At the r²SCAN level, KBeSb [P6_3/mmc] shows a lowest zone-centre optic mode frequency (negative when imaginary) of 47.53 cm⁻¹.
According to r²SCAN, CdMg3S2Te2 [Pm] (+1.5% biaxial strain in the (001) plane) has a lowest zone-centre optic mode frequency (negative when imaginary) of 44.27 cm⁻¹, an average high-frequency dielectric constant of 4.901 and a static refractive index n(0) averaged over directions of 2.214.